Calculated properties

When a neutral vacant Sn site (Va_Sn) in In5Sn2 (space group C2/m) (28-atom cell) is calculated with HSE03, the N(E) within ~0.4 eV of EF is 0.433 states/eV per atom.

We ran r2SCAN+D3(BJ)-ATM on Sc3NO3 (space group P21/m) and found that its theoretical minimum direct energy gap is 1.615 eV.

We ran LDA+U on KTaO3 (space group Pm-3m) and found that its theoretical widest band gap in the vicinity of the Fermi level is 1.938 eV and its theoretical electronic gap between occupied and empty levels is 1.938 eV. Experiment gives it a band gap of 3.5 eV (perovskite, approximate).

When S replacing P (S_P) in CoPSe (space group Pca21) (1 in 8) is calculated with SevenNet-0 (machine-learned potential), the ΔE_sub is 0.55 eV.

When a neutral native Te interstitial (Te_i) in CsLuTe2 (space group R-3m) (28-atom cell, from the pure elements) is calculated with PET-OMat-S (machine-learned potential), the defect formation enthalpy ΔHf is 1.45 eV.

We ran r2SCAN+D3(BJ) on a neutral vacant Se site (Va_Se) (site 2 of 5) in Hf3Sn2Se5Te5 (space group P1) (30-atom cell) and found that its N(E) within ~0.4 eV of EF is 0.211 states/eV per atom.

When Mo substituting for Hf (site 3 of 4) in Hf7C2N5 (space group I4/mmm) (14.3% Mo) is calculated with AM05, the N(E) within ~0.4 eV of EF is 0.325 states/eV per atom.

We ran TM on the (010) surface plane of Sc3BiS6 (space group P21/m) (7.5 Å film) (remark: doubtful: it includes the strain energy of another functional's geometry) and found that its surface energy γ is 0.77 J/m².

We ran vdW-DF on the (100) surface of Ba6Mg2In (space group Fmmm) (12.1 Å film) and found that its N(E) within ~0.2 eV of EF is 0.971 states/eV per atom.

We ran DFT-PBEsol on a neutral vacant As site (Va_As) in SrAs (space group Immm) (32-atom cell, Sr-rich) and found that its defect formation enthalpy ΔHf is -0.40 eV.

We ran DFT (LDA) on C replacing P (C_P) in AgCu2PS4 (space group Pmn21) (25% C) and found that its theoretical widest band gap in the vicinity of the Fermi level is 1.081 eV and its theoretical electronic gap between occupied and empty levels is 0.000 eV.

When Ag replacing Ta (Ag_Ta) in CrB-type TaB (1 in 14) is calculated with LAK, the N(E) within ~0.4 eV of EF is 0.230 states/eV per atom.